* bare Re(0001), ordered monolayer of the thiol C8H18S (R-SH → RS* + ½ H2, R = octyl), 3.81 molecules per nm², 1 per cell: rev-vdW-DF2 (remark: this kind of calculation missed its lab check; such tilts were far too large) tilt angle of the tails relative to the surface normal 47 degrees
* amorphous In-Ga-Zn oxide (In:Ga:Zn = 1:2:1), In atom (bonded to 5 O; 3.28 Å from the defect) at an O vacancy (charge 0; the missing O was bonded to 2 In, 1 Ga and 1 Zn; nearest metals Zn at 1.7 Å, In at 2.1 Å, In at 2.1 Å, Ga at 2.5 Å and In at 3.3 Å): r2SCAN meta-GGA (remark: not checked against measurements; a learned potential made the glass; with the core hole its sign may differ) initial-state indium 1s core-electron binding energy minus its mean value in the film without defects 0.20 eV, ΔEB(In 1s, initial state) with respect to the same site in the defect-free cell 0.06 eV
* β-Si₃N₄(0001) with 6.0 OH and 6.0 NH per nm², after replacing 4.0 OH per nm² by Br, 1.50 nm² cell: r2SCAN+rVV10 (remark: the starting surface has a lower form) number of broken back bonds per cell 0
* gas-phase dissociation CoCp(PMe3) → Co(PMe3) + Cp: B2GP-PLYP-D3(BJ)//ωB97X-D3(BJ) (remark: not checked against measurements; a ground state's spin is unsure) energy required to break the bond at T = 0 K 4.17 eV
* clean TiN(100) slab, C atom (bonded to 2 H, C and Si) of intact adsorbed Si(nPr)(OMe)3, coverage 0.56 per nm²: r2SCAN+rVV10 C–H bond length 1.09 Å, carbon–carbon bond length 1.54 Å, C–Si bond length 1.90 Å, vertical distance above the highest heavy atom of the adsorbate-free surface 3.5 Å
* layered hexagonal (held flat) GaN with Zn on 16.7% of the cation sites and Ti on 16.7% of the cation sites, clamped to the wurtzite phase's (0001) plane at -2% biaxial strain, one quasi-random Ga32Zn8Ti8N48 cell: r2SCAN meta-GGA (remark: not checked against measurements) total energy relative to the wurtzite-structure film 507.8 meV per formula unit
* reaction of Al(CH₃)₂Cl with PH₃ to form Al(CH₃)(PH₂)Cl and CH₄ in the gas phase: CCSD(T)//ωB97X-D3(BJ) reaction enthalpy ΔHr (298 K) -44.7 kJ mol⁻¹
* m-hafnium dioxide, Nb–Y defect pair (NbHf–YHf), charge -1, spin 1/2, about C1 symmetry, nucleus: Hf with 7 O at 2.01 to 2.28 Å, 3.4 Å from the atom with the most spin: DD-PBE0 on HSE06 geometries (remark: hardly checked against measurements for such a metal; the isotropic part lacks core polarization) A_iso(¹⁷⁷Hf) 5.82 MHz, dipolar ¹⁷⁷Hf hyperfine coupling constant T (A∥ = a_iso + 2T) 0.51 MHz
* AuAl2 in Fm-3m, free-standing 0.48 nm diameter [100] nanowire, 6 atoms per repeat, as Al4Au2, 300 K, current along the wire: r2SCAN meta-GGA (remark: not checked against measurements; very sensitive to the Fermi level; another spin state competes) G_ball 1.74 G₀, ballistic conductance per unit area 0.749 ×10¹⁵ S/m², ballistic conductance per unit area normalised by its bulk value 1.02, relative conductivity σ/σ_bulk (constant-τ approximation, same τ for both) 0.676
* fluorinated m-ZrO₂ (001) surface, bridging F density 7.5 nm⁻², following replacement of 0.9 O nm⁻² at 2 F per O, 1.07 nm² cell: r2SCAN+rVV10 (remark: a rebuilt layer, which a real surface needn't reach) change in vacuum level on surface modification, aligned to the potential in the slab interior 0.29 eV
* V_Mo near the a-SiO₂/1L-MoS₂ interface, 3.1 Å into the monolayer MoS2 from interface 1, at a site bonded to 6 S: TASK (remark: one site in one model; shallow levels aren't counted; includes a wider rearrangement of the stack; the carrier is trapped on other atoms nearby; a broken-symmetry spin state) stable charge state with the Fermi level at the VBM of monolayer MoS₂ 0.00 e, lowest-energy charge state when the Fermi level is at the conduction band edge of the MoS₂ monolayer -2 e
* unmodified GaN (101̄0) surface, ordered monolayer of the sulfonic acid C8H18O3S (R-SO3H → RSO3* + H*, R = octyl, H* on a surface anion), 3.04 molecules per nm², 1 per cell: rev-vdW-DF2 (remark: this kind of calculation missed its lab check; such tilts were far too large) tilt angle of the tails relative to the surface normal 53 degrees
* wurtzite AlN in P63mc, Hf on Al's site next to Hf on Al's site, in its lowest form at each charge: HSE06 hybrid DFT (remark: the spin is unsure; not checked against measurements) Fermi level above EV at which the stable charge state changes between +1 and 0, for a hydrostatic volume change of -1.5% 4.395 eV, Fermi level above EV at which the stable charge state changes between +1 and 0, for a hydrostatic volume change of +1.5% 4.375 eV, thermodynamic transition level ε(+1/0) relative to the valence band maximum under +2% biaxial strain in the (001) plane 4.081 eV, (+1/0) charge transition level above the VBM at -1% strain under uniaxial stress along [100], most favorable defect orientation 4.418 eV, (+1/0) charge transition level above the VBM at +1% strain under uniaxial stress along [100], most favorable defect orientation 4.310 eV
* α-cristobalite SiO2(101) with 4.9 single silanols per nm², reaction O-AlEt2* + N2O → O-AlEt(OEt)* + N2 (oxidant's insertion; following O-H* + AlEt3 → O-AlEt2* + C2H6; the grafted Al is bonded to one O and one OH of the surface), 1.63 nm² cell: RPBE//r2SCAN+rVV10 (remark: not checked against measurements) energy barrier relative to the adsorbed reactants 1.49 eV, ΔETS (vs. separated reactants) 1.64 eV, transition-state energy relative to the adsorbed products 5.02 eV, largest energy rise from any state to any later state along the reaction coordinate, including product desorption 1.64 eV
* H₂O₂/NH₃ oxidation of the Ge-Ge bond in Ge(OH)₃-GeH₃, a cluster model of germanium, in water, 3 further explicit waters, etchant at 1 mol/L, its parts already together, multistep oxidation: ωB97M-V/C-PCM//B3LYP-D4 (remark: this method missed its lab check) reactant-complex free energy at 25 °C, referenced to the free reactants 18.4 kJ mol⁻¹, ΔG at 25 °C from the separated reactants to the first transition state (Ge–O bond formation with hydrogen transfer) 37.3 kJ mol⁻¹, ΔG(INT) vs. separated reactants (adduct, 25 °C) 30.2 kJ mol⁻¹, G(product complex) − G(separated reactants) at 25 °C -328.5 kJ mol⁻¹
* a-InGaZnO (In:Ga:Zn = 3:2:1), O atom (bonded to 2 In and 1 Ga at 1.83 to 2.14 Å), defect-free, quenched sample 7: HSE06 on r2SCAN geometries (remark: such values missed their lab check; a learned potential made the glass) NQCC C_Q for ¹⁷O 5.61 MHz
* (Li, Sc) co-doped layered hexagonal ZnO with 8.33% Li and 8.33% Sc on the cation sites, layers held flat, stress-free, one quasi-random Zn40Li4Sc4O48 cell: r2SCAN meta-GGA (remark: not checked against measurements) a lattice parameter 3.430 Å, c-axis lattice constant 4.468 Å
* CoCp(CO)2 adsorbed on bare In0.5Ga0.5As(110), coverage 0.69 per nm², intact: r2SCAN+rVV10 (remark: the alloy is an ordered stand-in) minimum Co-In distance between adsorbate Co and surface In 2.93 Å, largest Δd(Co-C) on adsorption 0.038 Å, largest Δr(C–C) upon adsorption 0.022 Å
* amorphous-phase Ga₂O₃, Ga atom (with a share of the trapped electrons; neighbours O at 1.91, 1.91 and 1.92 Å; nearest metal Ga at 2.53 Å; 1.49 Å from the defect) at an O vacancy with one H 3.0 Å away (charge -1; as H on metal; the missing O was bonded to 3 Ga; the metals nearest to the vacant site are Ga at 1.5 Å, Ga at 1.8 Å, Ga at 2.3 Å, Ga at 3.2 Å and Ga at 3.5 Å): HSE06 on r2SCAN geometries (remark: such values missed their lab check; a learned potential made the glass; metals trap two of the electrons) ⁷¹Ga quadrupole coupling C_Q (eQV_zz/h) -25.1 MHz, quadrupolar asymmetry 0.20
* dissociation of adsorbed Al(CH₃)₃ into adsorbed Al(CH₃)₂ and CH₃ on the Al/Co-terminated CoAl(110) surface bearing 3.3 PF₃ per nm², 0.91 nm² cell: harmonic transition-state theory on r2SCAN+rVV10//rev-vdW-DF2 (remark: the same calculation in rev-vdW-DF2 missed its lab check on clean surfaces' barriers; it may split as it lands; the energy of spin polarization is rev-vdW-DF2's; no saddle, as the path falls straight to the products; the slab's lower magnetic state isn't used; DFT didn't follow the whole path) log₁₀ of the forward rate constant kf (s⁻¹) at 200 °C 9.7, log₁₀ of the forward rate constant kf (s⁻¹) at 300 °C 10.3, log₁₀ of the forward rate constant kf (s⁻¹) at 400 °C 10.7
* single In interstitial in densified amorphous SiO₂, charge +2, Fermi level at mid-gap, mean over cells' lowest sites: r2SCAN meta-GGA (remark: not checked against measurements; the glass is a bond-switching model) E_sol vs. bulk In 3.37 eV, solution energy referenced to the isolated In atom 0.98 eV
* SiC in P63mc, O on C's site at the quadruple Shockley stacking fault (4,4) on (0001), 4H polytype, Zhdanov numbers counted towards the Si face, charge 0: PBEsol on rescaled r2SCAN geometries (VASP) (remark: not checked against measurements; a lower structure may be missing) E_seg (site nearest the SF plane vs. bulk k site, negative = bound) -0.029 eV, segregation energy E_seg from the bulk cubic (k) site to the most favourable site near the fault (negative for binding) -0.459 eV
* monoclinic-phase HfO₂(010) capacitor with W(110) electrodes and 5.6 excess O atoms per nm², Hf atom (bonded to 6 O at 2.05 to 2.18 Å and 1 H at 2.21 Å; bonded to the added H; 2.8 Å into the monoclinic HfO2(010) from the electrode's outer plane) at H on O's site (1.8 Å into the monoclinic HfO2(010) from the electrode's outer plane) in a stack: LAK ΔSCF on r2SCAN geometries (remark: atoms' shifts narrowly missed their lab check; one small model of the interface; includes a wider rearrangement of the stack; a final state screened by an electron from the metal, up to 1 eV under the poorly screened one; the shift's zero is unsure by a few tenths of an eV; the frozen core made Hf's shifts 21% too large in test molecules) Hf 4f binding energy shift referenced to the average in defect-free monoclinic HfO₂(010) at 3–5.5 Å from the metal -0.64 eV
* Nb adsorbed on free-standing single-layer 2H-MoS₂: HSE06 hybrid DFT (remark: the same atoms are lower as another defect; not checked against measurements) binding energy of the free neutral atom to the sheet (positive if bound) 2.11 eV